First-principles data

crystal  case  functional  remark  log10(s_r) at 300 °C, with s_r the reactive sticking coefficient without blocking by the layer
Al(CH₃)₂Cl(ads) → Al(CH₃)₂(ads) + Cl(ads) over Cl-precovered (6.6 per nm²) Al/Co-terminated CoAl(110)  lateral cell area: 0.91 nm²  harmonic transition-state theory on optB88-vdW//rev-vdW-DF2  the same calculation in rev-vdW-DF2 missed its lab check on clean surfaces' barriers; the program warned about an electronic state; the layer rearranges into a higher form than its reference, and a lower one may exist; any barrier to entering the layer is left out; no saddle, and the path may rise further; may be too fast, as any rise to the separated fragments isn't counted  -7.6
reaction Al(CH₃)₂Cl* → Al(CH₃)Cl* + CH₃* on Al-terminated Al₃Ti(110) precovered with 3.6 N(CH₃)₂ per nm²  lateral cell area: 1.4 nm²  harmonic transition-state theory on r²SCAN+rVV10//rev-vdW-DF2  the same calculation in rev-vdW-DF2 missed its lab check on clean surfaces' barriers; the layer rearranges into a higher form than its reference, and a lower one may exist; no saddle, as the path falls straight to the products; may be too fast, as any rise to the separated fragments isn't counted  -2.5